Simulation summary

Within RPBE on rescaled r²SCAN geometries, interstitial F in Os (space group P63/mmc) (under 1 bar each of HF and H2, if no compound forms) (remark: not checked against measurements) is found to have a base-10 logarithm of the solid solubility of fluorine at 100 °C in atoms per matrix atom of -113.9, a base-10 logarithm of the solid solubility of fluorine at 400 °C in atoms per matrix atom of -65.4 and a base-10 logarithm of the solid solubility of fluorine at 800 °C in atoms per matrix atom of -42.8. Within RPBE on rescaled r²SCAN geometries, interstitial F in W2C (space group P-31m) (under 1 bar each of HF and H2, if no compound forms) (remark: not checked against measurements) is found to have a base-10 logarithm of the solid solubility of fluorine at 100 °C in atoms per matrix atom of -49.6, a base-10 logarithm of the solid solubility of fluorine at 400 °C in atoms per matrix atom of -29.6 and a base-10 logarithm of the solid solubility of fluorine at 800 °C in atoms per matrix atom of -20.2. Within PBEsol on rescaled r²SCAN geometries, a F_i center in Ta4N3 (space group I4/mmm) (p(HF) = p(H2) = 1 bar, assuming no compound formation) (remark: not checked against measurements) is found to have a base-10 logarithm of the solid solubility of fluorine at 100 °C in atoms per matrix atom of -42.4, a base-10 logarithm of the solid solubility of fluorine at 400 °C in atoms per matrix atom of -25.6 and a base-10 logarithm of the solid solubility of fluorine at 800 °C in atoms per matrix atom of -17.7. Within RPBE on rescaled r²SCAN geometries, F trapped at a vacancy in V (space group Im-3m) (vacancies in equilibrium, under 1 bar each of HF and H2, if no compound forms) (remark: not checked against measurements; run without spin, though r2SCAN would give the crystal moments) is found to have a base-10 logarithm of the solid solubility of fluorine at 100 °C in atoms per matrix atom of -31.4, a base-10 logarithm of the solid solubility of fluorine at 400 °C in atoms per matrix atom of -19.1 and a base-10 logarithm of the solid solubility of fluorine at 800 °C in atoms per matrix atom of -13.3. Within r²SCAN+rVV10 on rescaled r²SCAN geometries, interstitial F in MoC (space group P-6m2) (under 1 bar of F2, if no compound forms) (remark: not checked against measurements) is found to have a base-10 logarithm of the solid solubility of fluorine at 100 °C in atoms per matrix atom of -31.6, a base-10 logarithm of the solid solubility of fluorine at 400 °C in atoms per matrix atom of -19.5 and a base-10 logarithm of the solid solubility of fluorine at 800 °C in atoms per matrix atom of -13.7.